Simulation summary

Calculations on rhombohedral BaSrRhGe (R3m, #160) (biaxially strained by -2% in the (0001) plane) with PBEsol yield an average volume per atom of 32.9 Å3/atom.

With MS-PBEl, we obtain for orthorhombic PuCo2Si2 (Fmmm, #69) (uniaxial strain ε = +2.25% along [100]) (remark: doubtful) a density of electronic states g(E) within roughly 0.4 eV on either side of the Fermi level of 1.485 states/eV per atom, a spin polarization P close to the Fermi level of 69.78 % and a maximum spin magnetic moment on a single atom of 4.881 Bohr magnetons.

Calculations on monoclinic TiSn2NbSe3S5 (Pm, #6) with r2SCAN+D3(BJ) yield a formation energy per atom of -0.85 eV per atom.

Calculations on trigonal Nb2VS4Te2 (P3m1, #156) with rev-vdW-DF2 yield an average volume per atom of 21.5 Å3/atom.

With PBEsol+SOC, we obtain for hexagonal UFeSn (P-62m, #189) (remark: doubtful) a density of electronic states g(E) within roughly 0.2 eV on either side of the Fermi level of 1.582 states/eV per atom, a maximum spin magnetic moment on a single atom of 1.428 Bohr magnetons and a maximum absolute local orbital moment of 1.453 Bohr magnetons.

Calculations on monoclinic Zr2InTe4 (P2/m, #10) with HSE06 yield a density of electronic states g(E) within roughly 0.2 eV on either side of the Fermi level of 0.338 states/eV per atom, an arithmetic mean of the Voigt and Reuss shear moduli of 17.53 GPa, an aggregate Young's modulus Y (VRH) of 43.02 GPa, a polycrystalline Poisson's ratio ν (Hill average) of 0.227, a longitudinal sound speed in the polycrystalline material of 2.964 km/s and an aggregate shear-wave velocity VS of 1.761 km/s.

With PET-MAD-S 1.6 (machine-learned potential), we obtain for trigonal RbLiSnF6 (P312, #149) a lowest Γ-point phonon frequency excluding acoustic modes (imaginary reported as negative) of 67.12 cm-1.

With PBEsol, we obtain for rhombohedral Mg2ScSbO6 (R3, #146) a bulk modulus B of 167 GPa.